DFT results

Task: estimate the r²SCAN result for Sc₃NbPt₁₂ (space group P4/mmm).
Answer: colour CIELAB (L*) 82, colour CIELAB (a*) -1, colour CIELAB (b*) 0.00 and colour CIELAB (C*) 1

Q: What does r²SCAN give for Sc3Pd4In (space group R-3m)?
A: The permittivity at 633 nm (ε1) is -3.9 and the permittivity at 633 nm (ε2) is 6.8.

Q: What does r²SCAN give for K₂Na(NH₂)₃ (space group P4₂/m)?
A: The electrons per atom (filled shells, K 3p) is 6.0, the band centre from the valence band top (filled shells, K 3p) is -12.91 eV, the electrons per atom (filled shells, N 2p) is 4.5, the band centre from the valence band top (filled shells, N 2p) is -2.34 eV, the electrons per atom (filled shells, H 1s) is 0.4 and the band centre from the valence band top (filled shells, H 1s) is -5.61 eV.

Task: estimate the r²SCAN result for Cu3Au3Zn (space group P63/m).
Answer: formation energy -0.09 eV per atom

Task: estimate the r²SCAN result for Sr2NiRhSn4 (space group Amm2).
Answer: elastic constant (C11) 104 GPa, elastic constant (C12) 67.5 GPa, elastic constant (C13) 32.1 GPa, elastic constant (C22) 117 GPa, elastic constant (C23) 38.9 GPa and elastic constant (C33) 72.5 GPa

Task: estimate the r²SCAN+rVV10 result for K₂UOSe₃ (space group Immm).
Answer: computed least direct gap 0.56 eV and computed band gap with spin-orbit coupling 0.25 eV

Task: estimate the r²SCAN result for Pd9PtAu2 (space group P4/mmm).
Answer: states at Fermi level with spin-orbit coupling 1.41 per eV per atom

Q: What does r²SCAN give for ZnIn (space group P21/m)?
A: The electrons per atom (filled shells, Zn 3d) is 10, the band centre from the Fermi level (filled shells, Zn 3d) is -7.77 eV, the electrons per atom (filled shells, In 5s) is 1.5, the band centre from the Fermi level (filled shells, In 5s) is -5.09 eV, the electrons per atom (filled shells, In 5p) is 2.4 and the band centre from the Fermi level (filled shells, In 5p) is -3.37 eV.